Simulation summary

Task: estimate the BLYP result for a V_O[0] center (next to 1 Hf and 1 Mn) in Ba3Hf2MnO9 [P-3m1] (30-atom supercell).
Answer: net spin moment of the cell 7.995 μB and largest spin moment on one atom 3.533 μB